{"formula": "InGaZnO4 (amorphous, quench rate = 270 K/ps)", "case": "O atom (bonded to 3 In and 1 Zn at 2.02 to 2.32 Å), defect-free, melt-quenched sample 7", "xc": "LAK on r²SCAN geometries", "remark": "such values missed their lab check; a learned potential made the glass", "C_Q (e²qQ/h) of ¹⁷O [MHz]": -3.32}
{"formula": "amorphous oxide with a metal composition of In:Ga:Zn = 2:3:1", "case": "O atom (bonded to 2 Ga and 1 Zn; 3.98 Å from the defect) at interstitial H (charge +1; as a hydroxyl; nearest metals Ga at 2.6 Å, Zn at 2.6 Å, Ga at 2.6 Å, Ga at 2.9 Å and Ga at 3.3 Å)", "xc": "LAK on r²SCAN geometries", "remark": "such values missed their lab check; a learned potential made the glass", "C_Q (e²qQ/h) of ¹⁷O [MHz]": -4.05}
{"formula": "amorphous oxide with a metal composition of In:Ga:Zn = 1:1:4", "case": "O atom (bonded to 1 In and 3 Zn; 3.04 Å from the defect) at an O vacancy (charge 0; the missing O was bonded to 4 Zn; nearest metals Zn at 1.7 Å, Zn at 1.9 Å, Zn at 1.9 Å, Zn at 3.0 Å and In at 3.4 Å)", "xc": "LAK on r²SCAN geometries", "remark": "such values missed their lab check; a learned potential made the glass", "C_Q (e²qQ/h) of ¹⁷O [MHz]": 3.31}
{"formula": "amorphous In-Zn oxide (In:Zn = 1:1)", "case": "O atom (bonded to 2 In and 2 Zn; 3.33 Å from the defect) at an O vacancy (charge 0; the missing O was bonded to 1 In and 3 Zn; nearest metals In at 1.7 Å, Zn at 1.7 Å, Zn at 1.7 Å, Zn at 2.6 Å and Zn at 3.3 Å)", "xc": "LAK on r²SCAN geometries", "remark": "such values missed their lab check; a learned potential made the glass", "C_Q (e²qQ/h) of ¹⁷O [MHz]": 1.36}
{"formula": "amorphous GaZnO_x (Ga/Zn = 1/5)", "case": "O atom (bonded to 1 Ga and 3 Zn at 1.93 to 2.17 Å), defect-free, melt-quenched sample 1", "xc": "r2SCAN", "remark": "such values missed their lab check; a learned potential made the glass", "C_Q (e²qQ/h) of ¹⁷O [MHz]": 3.05, "asymmetry parameter of the nuclear quadrupole interaction": 0.49}
{"formula": "amorphous In-Ga-Zn oxide (In:Ga:Zn = 1:3:2)", "case": "O atom (bonded to 2 In and 2 Ga; 3.96 Å from the defect) at an O vacancy (charge 0; the missing O was bonded to 2 Ga and 1 Zn; nearest metals Ga at 1.5 Å, Ga at 1.8 Å, Zn at 2.7 Å, Ga at 3.4 Å and Zn at 3.5 Å)", "xc": "LAK on r²SCAN geometries", "remark": "such values missed their lab check; a learned potential made the glass", "C_Q (e²qQ/h) of ¹⁷O [MHz]": 2.31}
{"formula": "amorphous oxide with a metal composition of In:Ga:Zn = 5:1:6", "case": "O atom (bonded to 4 In at 2.07 to 2.28 Å), defect-free, melt-quenched sample 2", "xc": "r2SCAN", "remark": "such values missed their lab check; a learned potential made the glass; the sign means little, as η is near 1", "C_Q (e²qQ/h) of ¹⁷O [MHz]": 1.99, "asymmetry parameter of the nuclear quadrupole interaction": 0.93}
{"formula": "amorphous In-Ga-Zn oxide (In:Ga:Zn = 1:2:1)", "case": "O atom (bonded to 1 In, 2 Ga and 1 Zn; 2.51 Å from the defect) at an O vacancy holding one H (charge -1; as H on metal; the missing O was bonded to 1 Ga and 3 Zn; nearest metals Zn at 1.7 Å, Zn at 1.8 Å, Zn at 2.3 Å, Ga at 2.8 Å and In at 3.5 Å)", "xc": "HSE06 on r²SCAN geometries", "remark": "such values missed their lab check; a learned potential made the glass; metals trap two of the electrons, and in HSE06 such forms are almost never as stable as charge +1; the sign means little, as η is near 1", "C_Q (e²qQ/h) of ¹⁷O [MHz]": 2.44}
{"formula": "amorphous In-Zn oxide (In:Zn = 1:3)", "case": "O atom (bonded to 2 In and 2 Zn; to 2 In and 3 Zn without the defect; 2.84 Å from the defect) at interstitial H (charge -1; as a hydroxyl; nearest metals Zn at 2.3 Å, Zn at 2.4 Å, In at 2.7 Å, Zn at 2.7 Å and Zn at 2.8 Å)", "xc": "HSE06 on r²SCAN geometries", "remark": "such values missed their lab check; a learned potential made the glass; it may ionize in a larger cell; metals trap two of the electrons, and in HSE06 such forms are almost never as stable as charge +1", "C_Q (e²qQ/h) of ¹⁷O [MHz]": -1.43}
{"formula": "amorphous In-Ga-Zn oxide (In:Ga:Zn = 4:1:1)", "case": "O atom (bonded to 2 In, 1 Ga and 1 Zn at 1.88 to 2.33 Å), defect-free, quenched sample 1", "xc": "LAK on r²SCAN geometries", "remark": "such values missed their lab check; a learned potential made the glass", "C_Q (e²qQ/h) of ¹⁷O [MHz]": 3.69}
{"formula": "non-crystalline Ga2O3", "case": "O atom (bonded to 3 Ga at 1.81 to 1.91 Å), defect-free, melt-quenched sample 1", "xc": "r²SCAN with semicore states", "remark": "such values missed their lab check; a learned potential made the glass", "C_Q (e²qQ/h) of ¹⁷O [MHz]": 5.70}
{"formula": "amorphous oxide with a metal composition of In:Ga:Zn = 3:1:1", "case": "O atom (bonded to 2 In and 2 Zn; 3.09 Å from the defect) at interstitial H (charge -1; as H on metal; nearest metals In at 1.8 Å, Zn at 1.9 Å, Ga at 2.7 Å, In at 2.9 Å and In at 3.3 Å)", "xc": "r2SCAN", "remark": "such values missed their lab check; a learned potential made the glass; usually not the lowest form at this charge", "C_Q (e²qQ/h) of ¹⁷O [MHz]": 3.03, "asymmetry parameter of the nuclear quadrupole interaction": 0.41}
{"formula": "amorphous InGaO_x (In/Ga = 1/1)", "case": "O atom (bonded to 2 In and 1 Ga at 1.84 to 2.12 Å), defect-free, melt-quenched sample 3", "xc": "r2SCAN", "remark": "such values missed their lab check; a learned potential made the glass", "C_Q (e²qQ/h) of ¹⁷O [MHz]": 3.75, "asymmetry parameter of the nuclear quadrupole interaction": 0.14}
{"formula": "amorphous oxide with a metal composition of In:Ga:Zn = 3:1:2", "case": "O atom (bonded to 1 In, 1 Ga and 1 Zn; 2.93 Å from the defect) at an O vacancy holding one H (charge -1; as H on metal; the missing O was bonded to 3 In; nearest metals In at 1.5 Å, In at 2.2 Å, Ga at 2.5 Å, In at 2.7 Å and In at 3.5 Å)", "xc": "LAK on r²SCAN geometries", "remark": "such values missed their lab check; a learned potential made the glass; it may ionize in a larger cell; metals trap two of the electrons, and in HSE06 such forms are almost never as stable as charge +1; includes a lasting rearrangement of the glass; the sign means little, as η is near 1", "C_Q (e²qQ/h) of ¹⁷O [MHz]": -3.35}
{"formula": "amorphous In-Ga-Zn oxide (In:Ga:Zn = 1:1:2)", "case": "O atom (bonded to 1 Ga and 3 Zn; 2.94 Å from the defect) at an O vacancy holding one H (charge -1; as H on metal; the missing O was bonded to 1 In and 2 Zn; nearest metals Zn at 1.6 Å, Zn at 1.9 Å, In at 2.0 Å, Zn at 3.0 Å and Zn at 3.1 Å)", "xc": "HSE06 on r²SCAN geometries", "remark": "such values missed their lab check; a learned potential made the glass; it may ionize in a larger cell; metals trap two of the electrons, and in HSE06 such forms are almost never as stable as charge +1", "C_Q (e²qQ/h) of ¹⁷O [MHz]": -1.13}
{"formula": "amorphous InZnO_x (In/Zn = 1/5)", "case": "O atom (bonded to 1 In and 3 Zn; 3.95 Å from the defect) at interstitial H (charge +1; as a hydroxyl; nearest metals Zn at 2.5 Å, Zn at 2.5 Å, Zn at 2.5 Å, Zn at 2.6 Å and Zn at 2.7 Å)", "xc": "r2SCAN", "remark": "such values missed their lab check; a learned potential made the glass; the sign means little, as η is near 1", "C_Q (e²qQ/h) of ¹⁷O [MHz]": -1.61, "asymmetry parameter of the nuclear quadrupole interaction": 0.94}